First-principles data

With DFT-LDA, we obtain for perovskite SrTiO3 with 1 Ba for Sr in 4 formula units ((001) film at 0% biaxial strain, space group Pm, pseudocubic axes a ≤ b, single domain at 0 K and fixed strain) (remark: the same calculation in r2SCAN+rVV10 missed its lab check; a very soft mode makes the permittivity uncertain normal to the film; functionals disagree over twofold along one direction; for one orientation of the dopants; the cell is polar, so this may be a frozen ferroelectric's response; its symmetry isn't settled; omits the quantum motion that keeps real SrTiO3 non-polar) a lowest principal value of the static dielectric constant κ of 261, an intermediate principal static dielectric constant of 490 and a static dielectric constant εs (largest principal component) of 600.